DFT results

monoclinic HfO2, Al–Ti defect pair (Al_{Hf}–Ti_{Hf}), charge -1, atom: Al with 6 O at 1.85 to 2.12 Å, part of the defect by r2SCAN => ground-state Bader charge of Al 2.52 e
ligand-exchange pathway from SiF4 + TiCl4 to SiClF3 + TiCl3F in the gas phase by PW6B95-D3(BJ)//ωB97X-D3(BJ) (remark: not checked against measurements) => enthalpy of the singlet transition state relative to the separated reactants at 298 K 85.9 kJ mol⁻¹
amorphous phase of In-Ga-Zn-O with 2:3:1 cation stoichiometry, O atom (bonded to 1 In and 2 Ga; 3.41 Å from the defect) at an O vacancy (charge 0; the missing O was bonded to 1 In, 2 Ga and 1 Zn; nearest metals In at 1.6 Å, Ga at 1.7 Å, Ga at 2.3 Å, Zn at 2.8 Å and Ga at 3.4 Å) by LAK on r²SCAN geometries (remark: such values missed their lab check; a learned potential made the glass) => ¹⁷O NMR quadrupolar coupling parameter C_Q 4.47 MHz
ZrCl4 adsorbed on bare zinc-blende ZnS(110), coverage 0.82 per nm², intact by r²SCAN+rVV10 (remark: this method missed its lab check) => adsorption energy, defined as E(adsorbate/surface) − E(surface) − E(free adsorbate) -1.36 eV